First-principles data

formula & case & method & remark & result \\
\hline
α-quartz SiO$_{2}$ (10$\bar{1}$0) slab, vicinal silanol coverage 7.6 nm⁻² & etch step (*O)3Si(OH) + H2O(g) → (*O)2Si(OH)2 + *OH (H2O breaking the Si-O back bond, with a neighbouring group of the surface as the proton's relay), 1.31 nm² cell & r2SCAN+rVV10 & charges from the smooth valence density & net Bader charge on the atoms originating from the gas, with the products adsorbed -0.10 e \\
bare amorphous Al2O3 & etch step *AlF + HF(g) → *AlF-F + H (on 1 O) (HF splitting its H-F bond; once the site has reacted with 1 HF), at a site with one Al that starts bonded to F at 1.66, O at 1.71, O at 1.79 and O at 1.83 Å, 1.11 nm² cell & r2SCAN+rVV10 & one patch of a glass that a learned potential made; charges from the smooth valence density & total Bader charge of the gas-derived atoms at the transition state -0.11 e; net Bader charge on the atoms originating from the gas, with the products adsorbed -0.19 e \\